Q: What does HISS give for a dangling bond on an O atom bonded to two Hf, near the interface between amorphous HfO₂ and 1L WS₂ (a-HfO₂ side of interface 2, d = 1.2 Å) (remark: one site in one model; shallow levels aren't counted; the defect moves or rebonds away from this site)?
A: The stable charge q (EF at the ML WS₂ VBM) is 1 e and the most stable charge state for EF at the CBM of single-layer WS₂ is -1 e.